| Compound | Space group | System | Method | DOS near E_F (about ±0.4 eV) [states/eV per atom] |
|---|---|---|---|---|
| trigonal Pt₂Ge | P31m, no. 157 | - | GGA-PBEsol | 0.225 |
| hexagonal WC | P-6m2 | - | GGA-PBEsol | 0.159 |
| hexagonal Al₃Cu₂La | P6/mmm, no. 191 | neutral antisite Al on the Cu sublattice, supercell size: 72 atoms | GGA-PBEsol | 0.322 |
| monoclinic MoTa₄S₃Se₇ | Cm, no. 8 | - | r2SCAN+SOC | 0.500 |
| tetragonal Nb₈N | P4₂/mnm, no. 136 | C-for-N substitution, 1/4 substitution | HISS | 0.700 |
| monoclinic AlGa₃N₃As | Cm, no. 8 | Si-for-Ga substitution (next to 4 N), Si doping level: 16.7% | optB88-vdW | 0.087 |
| Y6GaTe5 | C2/m | neutral Te vacancy (site 2 of 3), 36-atom cell | r²SCAN | 0.453 |
| tetragonal iridium(IV) oxide (IrO₂) | P4₂/mnm, no. 136 | - | optB88-vdW | 0.479 |